Calculated properties

[r²SCAN] Ti33N38 in P4/mmm, #123: density = 4.51 g/cm³, energy above competing phases = 102 meV/atom, cohesive energy = 6.49 eV/atom, states at Fermi level = 0.34 per eV per atom